Computed values

r²SCAN+U gives CoTlFr2F6 (Immm) a mean Bader charge (Fr) of 0.94 e, a mean Bader charge (Tl) of 0.89 e, a mean Bader charge (Co) of 1.97 e and a mean Bader charge (F) of -0.79 e.
r²SCAN+rVV10 predicts that YLa2As3 (I4/mmm) has a mean Bader charge (La) of 1.66 e, a mean Bader charge (Y) of 1.85 e and a mean Bader charge (As) of -1.72 e.
r2SCAN meta-GGA gives GaPtSr2 (P2_1/m) a nearest neighbours (Pt–Ga) of 2.51 Å, a nearest neighbours (Sr–Ga) of 3.21 Å and a nearest neighbours (Sr–Pt) of 3.21 Å.
r2SCAN meta-GGA predicts that potassium europium double molybdate (P-1) has an elastic constant (C44) of 27.1 GPa, an elastic constant (C55) of 28.3 GPa, an elastic constant (C66) of 30.9 GPa, an elastic constant (C14) of -6.1 GPa, an elastic constant (C15) of -3.7 GPa and an elastic constant (C16) of 2.9 GPa.
r2SCAN meta-GGA gives Pt2InSn2 (P63/mmc) a formation energy of -0.55 eV per atom.
r²SCAN shifted to the HSE06 gap gives Mg2(BO3)F (R-3c) a refractive index at long wavelengths of 1.39, an electronic permittivity of 1.92, a refractive index at 589 nm of 1.39, a birefringence at long wavelengths of 0.050, a birefringence at 589 nm of 0.052 and a Abbe number of 71.
r²SCAN+U shifted to the HSE06 gap predicts that La2FePdO6 (C2/m) has a refractive index at long wavelengths of 2.54, an electronic permittivity of 6.45, a refractive index at 589 nm of 2.94, a birefringence at long wavelengths of 0.152, a birefringence at 589 nm of 0.353 and an onset of direct absorption at 1 per μm of 1.95 eV.
r2SCAN meta-GGA predicts that GaAg3Y2 (Pmm2) has an interband ε2 (3 eV) of 7.1 and an interband ε2 (5 eV) of 5.8.
r²SCAN+rVV10 predicts that CaK6Cl8 (Fm-3m) has a calculated least direct gap of 5.92 eV.
HSE06 hybrid DFT predicts that Zn2Fe7O12 (I41/amd) has a sizes of the largest moments within atomic spheres (Fe) of 4.06 μB and a sizes of the largest moments within atomic spheres (O) of 0.30 μB.
r2SCAN meta-GGA predicts that In4Mg3Ca (P4/mmm) has a formation energy of -0.25 eV per atom.
HSE06 hybrid DFT gives WRb2I2Br4 (I4/mmm) a calculated band gap of 1.18 eV.
HSE06 hybrid DFT predicts that VKSe2 (R-3m) has a calculated least direct gap of 1.74 eV.
HSE06 hybrid DFT gives AcSeO4Cl (C2/m) a calculated band gap of 4.94 eV.
r2SCAN meta-GGA gives Rh5YAs2 (Immm) a resistivity times mean free path along worst axis of 16.9 ×10⁻¹⁶ Ω m².
r2SCAN meta-GGA predicts that TaCuSi2 (P4/nmm) has an interband ε2 (3 eV) of 19 and an interband ε2 (5 eV) of 15.